Simulation summary

formula	symmetry	method	result
BaZr(BO3)2	R-3, no. 148	DD-r2SCANH with spin-orbit coupling	calculated bandgap 7.78 eV
ZrW2	Fd-3m, no. 227	r2SCAN	total magnetic moment per atom 0.00 μ_B/atom